Calculated properties

Ga2PAs (Cm), -3% biaxial strain in the (100) plane by r2SCAN meta-GGA → cell length a 13.15 angstrom, cell length b 3.811 angstrom, c-axis length 10.78 angstrom, density ρ 4.960 g/cm3, average nearest-neighbor distance ⟨dNN⟩ 2.347 angstrom, shortest P nearest-neighbour distance 2.324 angstrom
KLaO6TiZr (I-4, no. 82), under biaxial strain of +3% in the (001) plane by r2SCAN meta-GGA → cell length a 5.791 angstrom, c-axis length 7.997 angstrom, density ρ 5.116 g/cm3, average nearest-neighbor distance ⟨dNN⟩ 2.122 angstrom, shortest O nearest-neighbour distance 1.934 angstrom, distance from O to its farthest first-shell neighbor 2.138 angstrom
Ce2CuS4 (I4/mmm) by DFT (PBEsol) → cell length a 4.367 angstrom, c-axis length 14.74 angstrom, density ρ 5.578 g/cm3, average nearest-neighbor distance ⟨dNN⟩ 2.486 angstrom
ordered AlP0.5Sb0.5 (R3m, no. 160), under biaxial strain of -0.5% in the (0001) plane by DFT (PBE) → cell length a 4.119 angstrom, c-axis length 20.44 angstrom, density ρ 3.429 g/cm3, average nearest-neighbor distance ⟨dNN⟩ 2.464 angstrom, shortest Al nearest-neighbour distance 2.389 angstrom, distance from Al to its farthest first-shell neighbor 2.676 angstrom
FeCo3 (Pmmm) by DFT (PBEsol) → cell length a 2.468 angstrom, cell length b 3.475 angstrom, c-axis length 4.936 angstrom, density ρ 9.125 g/cm3, average nearest-neighbor distance ⟨dNN⟩ 2.442 angstrom
ZrSn3S8 (R-3m), -0.8% uniaxial strain along [0001] by DFT (PBE) → cell length a 7.481 angstrom, c-axis length 18.10 angstrom, density ρ 3.996 g/cm3, average nearest-neighbor distance ⟨dNN⟩ 2.598 angstrom, shortest S nearest-neighbour distance 2.596 angstrom, distance from S to its farthest first-shell neighbor 2.605 angstrom
BaFe2LaO6 (Fm-3m, no. 225), -1% [111] uniaxial strain by DFT (PBEsol) → cell length a 7.686 angstrom, density ρ 7.081 g/cm3, average nearest-neighbor distance ⟨dNN⟩ 2.078 angstrom, shortest La nearest-neighbour distance 2.706 angstrom, distance from La to its farthest first-shell neighbor 2.729 angstrom, average lateral strain 0.248 %
LuScSe7Si2 (C2, no. 5), at 8 GPa by r2SCAN meta-GGA → cell length a 8.594 angstrom, cell length b 10.42 angstrom, c-axis length 5.775 angstrom, density ρ 5.413 g/cm3, average nearest-neighbor distance ⟨dNN⟩ 2.297 angstrom, Se-site bond distance averaged over the first neighbor shell 2.232 angstrom
rutile lead dioxide, -2% [001] uniaxial strain by DFT (PBE) → cell length a 5.131 angstrom, c-axis length 3.375 angstrom, density ρ 8.942 g/cm3, average nearest-neighbor distance ⟨dNN⟩ 2.189 angstrom, shortest O nearest-neighbour distance 2.189 angstrom, distance from O to its farthest first-shell neighbor 2.233 angstrom; vs measured: unstrained PbO2 (C4 (rutile) type, P42/mnm): a = 4.96, c = 3.39 Å; unstrained PbO2 (P42/mnm): density 9640 kg/m³ (298 K)
cobalt aluminide (R-3m, no. 166), under biaxial strain of +0.5% in the (0001) plane by DFT (PBE) → cell length a 2.723 angstrom, c-axis length 24.44 angstrom, density ρ 5.453 g/cm3, average nearest-neighbor distance ⟨dNN⟩ 2.471 angstrom, shortest Al nearest-neighbour distance 2.503 angstrom, distance from Al to its farthest first-shell neighbor 2.857 angstrom; vs measured: unstrained CoAl (cubic, Pm-3m): density 6.04 g/cm³ (theoretical density)
CrHfSb2 (P-3m1, no. 164), under biaxial strain of +1% in the (0001) plane by DFT (PBEsol) → cell length a 4.033 angstrom, c-axis length 6.181 angstrom, density ρ 9.040 g/cm3, average nearest-neighbor distance ⟨dNN⟩ 2.747 angstrom, shortest Hf nearest-neighbour distance 2.902 angstrom, distance from Hf to its farthest first-shell neighbor 3.090 angstrom
ordered KSnAs0.5Sb0.5 (P3m1, no. 156), -2% [1-100] uniaxial strain by DFT (PBE) → cell length a 4.271 angstrom, c-axis length 13.13 angstrom, density ρ 4.051 g/cm3, average nearest-neighbor distance ⟨dNN⟩ 3.041 angstrom, shortest Sn nearest-neighbour distance 2.781 angstrom, distance from Sn to its farthest first-shell neighbor 2.899 angstrom
MoTa (Pm-3m, no. 221) by DFT (PBEsol) → cell length a 3.197 angstrom, density ρ 14.07 g/cm3, average nearest-neighbor distance ⟨dNN⟩ 2.769 angstrom, shortest Mo nearest-neighbour distance 2.769 angstrom, distance from Mo to its farthest first-shell neighbor 2.769 angstrom
Sn3S4Se2, sheet by DFT (PBEsol) → cell length a 3.700 angstrom, cell length b 19.20 angstrom, average nearest-neighbor distance ⟨dNN⟩ 2.600 angstrom, separation of the outermost nuclei along the surface normal 3.110 angstrom, shortest Se nearest-neighbour distance 2.680 angstrom, distance from Se to its farthest first-shell neighbor 2.695 angstrom
MoReTe4 (P-6m2, no. 187), at 3 GPa by rev-vdW-DF2 → cell length a 3.513 angstrom, c-axis length 13.34 angstrom, density ρ 9.227 g/cm3, average nearest-neighbor distance ⟨dNN⟩ 2.705 angstrom, shortest Te nearest-neighbour distance 2.689 angstrom, distance from Te to its farthest first-shell neighbor 2.720 angstrom
BaSrHf2O6 (P4/mmm) by DFT (PBEsol) → cell length a 4.121 angstrom, c-axis length 8.241 angstrom, density ρ 8.044 g/cm3, average nearest-neighbor distance ⟨dNN⟩ 2.223 angstrom, shortest Ba nearest-neighbour distance 2.914 angstrom, distance from Ba to its farthest first-shell neighbor 2.947 angstrom
CoInNi21Si6 (F-43m, no. 216) by DFT (PBE) → cell length a 11.13 angstrom
ordered Hf0.5Ti0.5N (P4/mmm, no. 123), at 2 GPa by DFT (PBEsol) → cell length a 3.088 angstrom, c-axis length 4.353 angstrom, density ρ 10.18 g/cm3, average nearest-neighbor distance ⟨dNN⟩ 2.176 angstrom, shortest Hf nearest-neighbour distance 2.176 angstrom, distance from Hf to its farthest first-shell neighbor 2.183 angstrom
ordered WSnS2.5Te1.5 (P3m1, no. 156), under biaxial strain of +1% in the (0001) plane by r2SCAN+D3(BJ) → cell length a 3.406 angstrom, c-axis length 27.59 angstrom, density ρ 6.877 g/cm3, average nearest-neighbor distance ⟨dNN⟩ 2.695 angstrom, shortest Te nearest-neighbour distance 2.717 angstrom, distance from Te to its farthest first-shell neighbor 3.850 angstrom
CaFCl (P4/nmm) by DFT-LDA → cell length a 3.780 angstrom, c-axis length 6.631 angstrom, density ρ 3.313 g/cm3, average nearest-neighbor distance ⟨dNN⟩ 2.490 angstrom, shortest F nearest-neighbour distance 2.296 angstrom, distance from F to its farthest first-shell neighbor 2.296 angstrom; vs measured: a = 3.9 Å (PbFCl type)
Si3C2 (Imm2), at 5 GPa by DFT (PBE) → cell length a 2.815 angstrom, cell length b 2.845 angstrom, c-axis length 29.27 angstrom, density ρ 3.069 g/cm3, average nearest-neighbor distance ⟨dNN⟩ 1.956 angstrom, shortest Si nearest-neighbour distance 1.816 angstrom
Al3As2P (P3m1, no. 156) by DFT (PBE) → cell length a 3.999 angstrom, c-axis length 9.798 angstrom, density ρ 3.204 g/cm3, average nearest-neighbor distance ⟨dNN⟩ 2.431 angstrom
osmium trioxide (Pm-3m, no. 221) by DFT (PBE) → cell length a 3.775 angstrom, density ρ 7.355 g/cm3, average nearest-neighbor distance ⟨dNN⟩ 1.887 angstrom
Cd2F6Hg (Immm, no. 71) by DFT (PBEsol) → cell length a 3.850 angstrom, cell length b 5.453 angstrom, c-axis length 11.55 angstrom, density ρ 7.388 g/cm3, average nearest-neighbor distance ⟨dNN⟩ 2.342 angstrom
Hf3NbO8 (Pm-3m, no. 221), at 1.5 GPa by DFT (PBEsol) → cell length a 5.013 angstrom, density ρ 9.969 g/cm3, average nearest-neighbor distance ⟨dNN⟩ 2.162 angstrom, shortest O nearest-neighbour distance 2.158 angstrom, distance from O to its farthest first-shell neighbor 2.175 angstrom, relative change in volume ΔV/V0 -0.533 %
L12 MnPt3, moments aligned ferromagnetically by DFT (PBE) → cell length a 3.928 angstrom, density ρ 17.55 g/cm3, average nearest-neighbor distance ⟨dNN⟩ 2.777 angstrom; vs measured: MnPt3 (cP4, Pm-3m): a = 3.9 Å
ordered W0.5Mo0.5O3 (Pmm2, no. 25) by DFT (PBE) → cell length a 3.791 angstrom, cell length b 7.534 angstrom, c-axis length 4.041 angstrom, density ρ 5.407 g/cm3, average nearest-neighbor distance ⟨dNN⟩ 1.824 angstrom, shortest W nearest-neighbour distance 1.764 angstrom
TiHfO4 (Cmmm), -1.6% biaxial strain in the (001) plane by DFT (PBEsol) → cell length a 6.516 angstrom, cell length b 6.569 angstrom, c-axis length 3.128 angstrom, density ρ 7.203 g/cm3, average nearest-neighbor distance ⟨dNN⟩ 1.967 angstrom, shortest O nearest-neighbour distance 1.924 angstrom; vs measured: unstrained TiHfO4 (Pbcn): density 7.21 g/cm³
MgO3Zn2 (Cmc2_1, no. 36) by DFT (PBEsol) → cell length a 9.739 angstrom, cell length b 5.623 angstrom, c-axis length 5.196 angstrom, density ρ 4.740 g/cm3, average nearest-neighbor distance ⟨dNN⟩ 1.970 angstrom
Ni2OS (P-6m2, no. 187), at 10 GPa by DFT (PBEsol) → cell length a 3.050 angstrom, c-axis length 5.006 angstrom, density ρ 6.813 g/cm3, average nearest-neighbor distance ⟨dNN⟩ 2.150 angstrom, average of the 6 shortest interatomic distances from the Ni site 2.161 angstrom
Li2S7SrTa2 (I4/mmm, no. 139) by DFT (PBE) → cell length a 4.879 angstrom, c-axis length 21.05 angstrom, density ρ 4.560 g/cm3, average nearest-neighbor distance ⟨dNN⟩ 2.494 angstrom
BaO3Sr2 (P-3m1, no. 164), ordered, space group P3m1, 33% unlike pairs by DFT (PBEsol) → cell length a 3.707 angstrom, c-axis length 9.132 angstrom, density ρ 5.510 g/cm3, average nearest-neighbor distance ⟨dNN⟩ 2.609 angstrom